First-principles data

At the DFT-r2SCAN level, PtSc4Ge3 (Pmm2, No. 25) shows a 4p-projected electron count per Ge site in the occupied bands of 3.2 and a DOS-weighted average of E − E_F over occupied Ge 4p states of -2.92 eV. According to r2SCAN shifted to the HSE06 gap, cesium sulfamate (Pnma, No. 62) has a refractive index n_a at 589 nm of 1.57, a real part of the refractive index for E ∥ b at 589 nm of 1.58 and a refractive index for 589 nm light polarised parallel to the c-axis of 1.56. According to DFT-r2SCAN, AuPtSr4 (P4/mmm, No. 123) has a worst-axis ρ_0λ of 25.6 ×10⁻¹⁶ Ω m². According to DFT-r2SCAN, silver chromium diselenide (R3m, No. 160) has a 4d-projected electron count per Ag site in the occupied bands of 9.8, a centre of gravity of the occupied Ag 4d states with respect to the top of the valence band of -3.82 eV, a 3d-projected electron count per Cr site in the occupied bands of 4.7, a centre of gravity of the occupied Cr 3d states with respect to the top of the valence band of -2.30 eV, a 4p-projected electron count per Se site in the occupied bands of 4.7 and a centre of gravity of the occupied Se 4p states with respect to the top of the valence band of -3.15 eV. According to DFT-r2SCAN, AgLi2NaS2 (Ibam, No. 72) has a magnitude of e²qQ/h at the S site of 11.3 MHz and a highest ν_NQR(S) of 5.66 MHz. At the DFT-HSE06 level, LiTlMgF6 (P42nm) shows a theoretical minimum vertical gap between the valence and conduction bands of 5.59 eV, a theoretical band gap with SOC of 5.39 eV and a theoretical lowest direct energy gap with spin–orbit effects of 5.57 eV. According to r2SCAN+rVV10, CuYPbTe3 (Cmcm, No. 63) has an E_f of -0.86 eV atom⁻¹. According to DFT-r2SCAN, AuTaTi (P4/nmm, No. 129) has a worst-axis ρ_0λ of 18.1 ×10⁻¹⁶ Ω m².